r²SCAN+rVV10 gives Tl2SrO4 [Fd-3m] a bulk modulus B of 112 GPa.

r²SCAN gives PbMgCdO4 [#36] a bulk modulus B of 139 GPa.

r²SCAN gives Gd2Au2Sn [P4/mbm] a bulk modulus B of 87 GPa.

r²SCAN predicts that Rh4Ir [P-3m1] has a bulk modulus B of 301 GPa.

r²SCAN predicts that WReB [C2/m] has a bulk modulus B of 354 GPa.

r²SCAN predicts that YScSe3 [#62] has a bulk modulus B of 67 GPa.

GGA-PBE gives L10 PtZn a bulk modulus B of 176 GPa.

r²SCAN+rVV10 predicts that TlAgCdSe2 [#14] has a bulk modulus B of 41 GPa.